DFT results

| crystal | symmetry | system | theory | remark | result | measured |
|---|---|---|---|---|---|---|
| AgZr2 | I4/mmm, tetragonal | (0 0 1)-oriented surface | r²SCAN+rVV10 | - | surface energy 1.60 J m-2 | - |
| BeRh2Ti | Fm-3m, cubic | (2 1 0)-oriented surface | DFT (r2SCAN) | - | electron work function 3.97 eV | - |
| Ag7Au8CuF32 | I422, tetragonal | - | PBE0 | - | magnetic moment 0.00 Bohr magnetons per atom | - |
| C4Hf6Pt | Cmcm, orthorhombic | - | DFT (r2SCAN) | - | magnetic moment 0.00 Bohr magnetons per atom | - |
| Fe12Rh | R-3, rhombohedral | (52-70)-oriented surface | DFT (r2SCAN) | - | electron work function 4.78 eV | - |
| rhombohedral aluminum carbide | - | - | hybrid DFT (HSE06) | - | calculated VBM–CBM gap 2.15 eV | band gap = 2.0 eV (approximate value) |
| Hf3Co2Zn3 | P-62m | (10-10) surface | the study of adsorption in HSE06 (starting from r²SCAN's structures) | - | Ead of O using HSE06 -3.041 eV | - |
| Co11PdGa24 | I4/mmm | dilute Pd solute | DFT (r2SCAN) | with the Pd on Ga | solution energy E_sol of the solute -0.41 eV; dopant solution enthalpy ΔH_sol at the solid solubility limit 0.67 eV; volume change per dopant atom 2.2 Å³ | - |
| La3OTi | Pm-3m, cubic | - | r²SCAN+rVV10 | - | crystallographic density Dx 6.19 g cm⁻³; signed distance to the hull of all other phases (positive above) 132 meV/atom; cohesive energy Ec 5.21 eV per atom; density of states at the Fermi energy 0.71 per eV per atom | - |
| CHfNTi | R3m, rhombohedral | - | r²SCAN+rVV10 | - | K0 269 GPa | - |
| HfO6Sr4 | R-3c, rhombohedral | - | DD-RSH-CAM with spin-orbit coupling | - | calculated smallest vertical gap relative to the band gap Eg, both from DD-RSH-CAM 0.00 eV | - |
| Hg2SiO4 | Fddd | - | r²SCAN+D4 | - | shear modulus G 24 GPa; tensile modulus 65 GPa | - |